Simulation summary

Q: What does r²SCAN give for the V(Co)^0 defect (next to 9 Co and 3 Fe) in Co3Fe (R-3m) (36-atom supercell)?
A: The electronic density of states near the Fermi level (within about 0.4 eV) is 0.766 states/eV per atom, the spin polarisation in the vicinity of the Fermi level is -64.62 %, the total magnetization of the cell is 72.67 μ_B and the highest spin moment of any atom is 2.889 μ_B.

Q: What does GGA-PBEsol give for a (100)-oriented surface of CaSr2Ba3 (Cmmm) (d_slab = 13.3 Å)?
A: The surface energy is 0.39 J/m2.